Calculated properties

Ru2Ni [P4/nmm]
functional: LDA
near-Fermi-level density of states (DOS, window half-width ≈ 0.2 eV): 1.283 states/eV per atom

FeCoPdAu [Pmmm], on the lattice of FeCoPdNi
functional: revPBE
near-Fermi-level density of states (DOS, window half-width ≈ 0.2 eV): 0.759 states/eV per atom
average band velocity magnitude at EF: 3.607 10⁵ m/s
spin polarization P close to the Fermi level: -66.81 %
largest on-site spin moment: 2.849 μB

γ′-Ni3Al [Pm-3m], at 4 GPa
functional: r2SCAN
net spin moment: 0.22 μB per atom
expt.: Ni3Al (Pm-3m) at ambient pressure: saturation moment per atom = 0.0563 μB (magnetization measurement)

CdBeSSe [P3m1]
functional: PET-OMAD-S (machine-learned potential)
remark: without LO-TO splitting
highest optical phonon frequency at Γ: 600 1/cm

ordered ZnS0.875Te0.125 [P3m1], +2.4% uniaxial strain along [11-20]
functional: PBEsol
mean transverse normal strain: -0.701 %

ordered Ta0.5Nb0.5W [Pmmm]
functional: PBEsol
mean atomic volume: 16.5 Å³ per atom

Mg2TlAlI8 [Cmmm]
functional: SevenNet-0 (machine-learned potential)
mean atomic volume: 39.2 Å³ per atom

ZrTiO4 [I-4m2], +2% biaxial strain in the (001) plane
functional: r2SCAN
min. optical phonon freq. at Γ (imag. as negative): -223.3 1/cm
orientationally averaged electronic relative permittivity εr,∞: 5.116
direction-averaged n(0): 2.262
optical birefringence (extraordinary minus ordinary): -0.115
expt.: ZrTiO4 (Pbcn): refractive index = 2.2 (film, at 500 nm)